First-principles data

formula, space group, case, method, remark, result
AgCuS, Pnma, "(010) surface, 5.9 Å film", DFT-PBEsol, -, E_surf 0.36 J/m2
chalcopyrite CuInS2, -, "(110) surface, 3.9 Å thick film", PET-OMat-S (machine-learned potential), -, E_surf 0.33 J/m2
AuI, P42/ncm, "atomically thin sheet, 3L", HSEsol, -, electron affinity 3.27 eV
NiCu5, C2/m, "(010) surface, 3.6 Å thick film", DFT-PBEsol, doubtful: it includes the strain energy of another functional's geometry, E_surf 1.92 J/m2